Simulation summary

r²SCAN, of the electrons alone, at long wavelengths gives RbSrHfF₇ (Cmcm) a refractive index (RI) of 1.431 and an optical anisotropy Δn of 0.016.